## stannite Cu$_2$HgGeTe$_4$, (102) slab
RPBE results
RPBE adsorption energy of H: -0.24 eV
E$_{ads}$ of CO (RPBE): -0.46 eV
RPBE adsorption energy difference ΔE_H − ΔE_CO: 0.22 eV

## bismuth tin telluride (Bi$_2$Sn$_3$Te$_6$) [R-3m], (0001) slab
RPBE results
RPBE adsorption energy of H: 1.30 eV

## face-centered cubic Li, (100) slab
RPBE results
RPBE adsorption energy of H: -0.57 eV
E$_{ads}$ of OH (RPBE): -2.06 eV
RPBE adsorption energy difference ΔE_H − ΔE_OH: 1.49 eV

## plutonium silicide (PuSi$_2$) [P6/mmm], (10-11) slab
RPBE results
RPBE adsorption energy of H: -0.03 eV

## yttrium copper phosphide (YCu$_4$P$_2$) [P4$_2$/mnm], (211) slab
RPBE results
RPBE adsorption energy of H: -0.40 eV

## Lu-Cu-Ga compound Lu$_3$Cu$_3$Ga$_8$ [Immm], (001) slab
RPBE results
RPBE adsorption energy of H: -0.163 eV
E$_{ads}$ of CO (RPBE): -1.18 eV
RPBE adsorption energy difference ΔE_H − ΔE_CO: 1.02 eV

## gadolinium nickel telluride (Gd$_7$Ni$_2$Te$_2$) [Imm2], (011) slab
RPBE results
RPBE adsorption energy of H: -0.83 eV

## Sc2Ni21B6 [Fm-3m], (111) surface
RPBE results
RPBE adsorption energy of H: -0.56 eV
E$_{ads}$ of CH$_3$ (RPBE): 0.56 eV
RPBE adsorption energy difference ΔE_H − ΔE_CH$_3$: -1.12 eV

## Ni$_5$GeSi [P4/mmm], (113) slab
RPBE results
RPBE adsorption energy of H: -0.80 eV
RPBE adsorption energy of S: -1.736 eV
ΔE_H* − ΔE_S* (RPBE): 0.94 eV

## manganese germanide (Mn$_5$Ge$_3$) [P6$_3$/mcm], (10-12) slab
RPBE results
RPBE adsorption energy of H: -0.60 eV

## Li-Ga compound Li$_5$Ga$_4$ [P-3m1], (0001) slab
RPBE results
RPBE adsorption energy of H: 0.05 eV
E$_{ads}$ of OH (RPBE): -1.47 eV
RPBE adsorption energy difference ΔE_H − ΔE_OH: 1.52 eV

## LaMn6Ge6 [Cmmm], (001) surface
RPBE results
RPBE adsorption energy of H: -0.44 eV
RPBE adsorption energy of N: -0.79 eV
ΔE_H* − ΔE_N* (RPBE): 0.35 eV

## Fe-Rh-Al compound FeRh$_5$Al$_6$ [Immm], (001) slab
RPBE results
RPBE adsorption energy of H: -0.27 eV
RPBE adsorption energy of S: -1.281 eV
ΔE_H* − ΔE_S* (RPBE): 1.01 eV

## vanadium arsenide (VAs) [Cmcm], (111) slab
RPBE results
RPBE adsorption energy of H: -0.08 eV
RPBE adsorption energy of O: -0.24 eV
ΔE_H* − ΔE_O* (RPBE): 0.16 eV

## monoclinic SnHgAg2SeS3 [Cm, No. 8], (010) surface plane
RPBE results
remark: relaxed again to a volume 10% larger than its try's
RPBE adsorption energy of H: 0.20 eV

## gallium bismuth arsenide (Ga$_2$BiAs) [I-42d]
RPBE results
remark: relaxed again to a volume 13% larger than its try's
RPBE adsorption energy of H: 0.59 eV

## LaNiBiO [P4/nmm], (110) surface, slab: large
RPBE results
RPBE adsorption energy of H: -0.56 eV

## A15 Nb3Al [Pm-3n]
RPBE results
RPBE adsorption energy of H: -0.76 eV
E$_{ads}$ of OH (RPBE): -1.55 eV
RPBE adsorption energy difference ΔE_H − ΔE_OH: 0.79 eV

## In$_3$SbTe$_3$ [Cm], (010) slab
RPBE results
remark: relaxed again to a volume 14% larger than its try's
RPBE adsorption energy of H: 0.77 eV

## Fe-Al compound Fe$_2$Al$_3$ [I4/mmm], (001) slab
RPBE results
RPBE adsorption energy of H: 0.02 eV

## Pr2Ni3Ga [Imm2], (112) surface
RPBE results
RPBE adsorption energy of H: -0.51 eV
RPBE adsorption energy of S: -2.08 eV
ΔE_H* − ΔE_S* (RPBE): 1.57 eV

## indium zirconium telluride (InZr$_2$Te$_4$) [P2/m], (001) slab
RPBE results
remark: relaxed again to a volume 8% larger than its try's
RPBE adsorption energy of H: 0.93 eV

## platinum silicide (Pt$_4$Si) [P4/nmm], (113) slab
RPBE results
RPBE adsorption energy of H: -0.49 eV
RPBE adsorption energy of S: -1.393 eV
ΔE_H* − ΔE_S* (RPBE): 0.90 eV

## ZrCuSn [Pnma], (101) surface
RPBE results
RPBE adsorption energy of H: -0.76 eV